Calculated properties

- antiperovskite Sc₃BIn (Pm3̄m): MACE-MPA-0 (machine-learned potential) isotropic shear modulus μ (Hill approximation) 50.93 GPa, VRH Young's modulus 122.5 GPa, C11 151.4 GPa, C12 27.55 GPa, C44 44.68 GPa, ν_VRH 0.203
- HfSn2Se6, sheet, +1.5% biaxial strain in its plane: revPBE valence band maximum below the vacuum level 5.76 eV
- In₂GaAs₃ (P3m1): r²SCAN K_0 61 GPa
- Fe₂GeSi (P6̄m2): MACE-MPA-0 (machine-learned potential) (remark: without LO-TO splitting) top zone-centre optical mode 370 cm⁻¹
- W₂S₃Te (Imm2): MACE-MPA-0+D3(BJ) (machine-learned potential) (remark: without LO-TO splitting) top zone-centre optical mode 424 cm⁻¹
- Li2TaNbO6 (R-3), +1.2% biaxial strain in the (0001) plane: GGA-PBE a 5.273 angstrom, c-axis length 13.74 angstrom, density 5.780 g/cm3, mean nearest-neighbour distance 2.009 angstrom, minimum first-shell distance around O 1.999 angstrom, maximum first-shell O–neighbour separation r_max 2.045 angstrom
- GeSi₃O₈ (P3), -0.8% strain applied along the [0001] axis: DFT-LDA direction-averaged hole mass m_h (harmonic mean) 1.777 m_0
- antiperovskite Sc₃AlC: DFT-LDA ν_VRH 0.182, longitudinal wave velocity of the polycrystalline aggregate 8.388 km/s, speed of sound (shear waves, polycrystal) 5.229 km/s, Debye temperature derived from elastic moduli 662.0 K
- Pb₃C₂Ge (Imm2): PET-OMat-S (machine-learned potential) lowest ω_opt(Γ) (< 0 if imaginary) 46.68 cm⁻¹
- HfZrN2 (P4/mmm), -2% uniaxial strain along [100]: GGA-PBEsol (remark: without LO-TO splitting) top zone-centre optical mode 540 cm⁻¹
- Sc2ReO5 (P4/n): HSE computed direct band gap 1.450 eV
- SiZrO4 (I-4m2), -1.2% biaxial strain in the (001) plane: GGA-PBE lowest ω_opt(Γ) (< 0 if imaginary) 165.7 cm⁻¹
- Ge₃Si₅C₄ (P3m1): GGA-PBE volume 15.0 Å³/atom
- sodium auride (Fd3̄m): GGA-PBE computed VBM–CBM gap 0.00 eV
- K₂VSi₃O₉ (R3): r²SCAN maximum site-projected spin moment 1.080 Bohr magnetons
- Al₃PAs₂ (I4̄m2): GGA-PBE ε(0) 11.2